Calculated properties

[DFT (PBEsol)] Ga2Al3P4As (Imm2), (010) surface, 7.8 Å film: ionization potential = 5.50 eV